Simulation summary

Task: estimate the a tunnelling model on r²SCAN (VASP, unrelaxed) result for As_Si at the a-Ti0.50Si0.50/Si contact (plane 5, site 3, 4 Si neighbours, wide sample 3).
Answer: common logarithm of the specific contact resistance ρc in Ω·cm² -9.49

Q: What does a tunnelling model on HSE06 with spin–orbit coupling give for sample 19 of silicon contacted by amorphous Ti0.50Si0.50 with the Si atom at site 4 of plane 2 (adjacent to 1 Ti and 4 Si) replaced by Ga?
A: The common logarithm of the specific contact resistance ρc in Ω·cm² is -9.05.

Task: estimate the a tunnelling model on HSE06 with spin–orbit coupling result for In for Si in plane 4 (site 1, with 4 Si as neighbours) at a contact of amorphous Ti0.50Si0.50 on Si, sample 11.
Answer: common logarithm of the specific contact resistance ρc in Ω·cm² -9.09

Q: What does a tunnelling model on r²SCAN (VASP, relaxed, k points: 4, spin orbit: False) give for Sb for Si in plane 4 (site 1, with 4 Si as neighbours) at a contact of amorphous Ti0.50Si0.50 on Si, sample 14?
A: The common logarithm of the specific contact resistance ρc in Ω·cm² is -9.48.

Task: estimate the a tunnelling model on r²SCAN (VASP, relaxed) result for sample 3 of the contact of amorphous Co0.50Si0.50 on silicon with Si replaced by B at plane 3, site 1 (4 Si neighbours).
Answer: common logarithm of the specific contact resistance ρc in Ω·cm² -9.39

Task: estimate the a tunnelling model on r²SCAN (VASP, relaxed) result for B for Si in plane 2 (site 1, with 1 Ti and 4 Si as neighbours) at a contact of amorphous Ti0.50Si0.50 on Si, sample 11.
Answer: common logarithm of the specific contact resistance ρc in Ω·cm² -8.90

Task: estimate the a tunnelling model on r²SCAN (VASP, relaxed) result for Se for Si in plane 2 (site 3, with 4 Si as neighbours) at a contact of amorphous Ti0.33Si0.67 on Si, sample 1.
Answer: common logarithm of the specific contact resistance ρc in Ω·cm² -9.30

Task: estimate the a tunnelling model on r²SCAN (VASP, unrelaxed) result for sample 11 of the contact of amorphous Ti0.50Si0.50 on silicon with Si replaced by Sn at plane 4, site 2 (4 Si neighbours).
Answer: common logarithm of the specific contact resistance ρc in Ω·cm² -9.22

Task: estimate the a tunnelling model on r²SCAN (VASP, relaxed) result for sample 3 of the contact of amorphous Ti0.50Si0.50 on silicon with Si replaced by P at plane 5, site 1 (4 Si neighbours).
Answer: common logarithm of the specific contact resistance ρc in Ω·cm² -9.56

Q: What does a tunnelling model on HSE06 with spin–orbit coupling give for Se for Ge in the film (site 12, with 4 Ti and 2 Ge as neighbours) at a contact of amorphous Ti0.50(Si,Ge)0.50 on Si0.5Ge0.5, wide sample 7?
A: The common logarithm of the specific contact resistance ρc in Ω·cm² is -8.54.

Q: What does a tunnelling model on HSE06 with spin–orbit coupling give for the S_Ge defect at film site 15 of the a-Ti0.50(Si,Ge)0.50/Si0.5Ge0.5 contact (coordinated by 5 Ti and 1 Ge, wide sample 7)?
A: The common logarithm of the specific contact resistance ρc in Ω·cm² is -8.46.